First-principles data

formula, space group, functional, result
triclinic Os2AlInO8, P-1, LDA, density of electronic states g(E) within roughly 0.4 eV on either side of the Fermi level 0.538 states/eV per atom; spin polarisation in the vicinity of the Fermi level -2.27 %; maximum spin magnetic moment on a single atom 0.267 μ_B
hexagonal Fe6BSiGe, P-6, GGA-PBEsol, density of electronic states g(E) within roughly 0.4 eV on either side of the Fermi level 0.681 states/eV per atom; spin polarisation in the vicinity of the Fermi level -41.69 %; G_VRH 96.31 GPa; Hill-averaged Young's modulus 250.9 GPa; highest Γ-point phonon frequency of the simulation cell 624.9 cm-1; maximum spin magnetic moment on a single atom 2.221 μ_B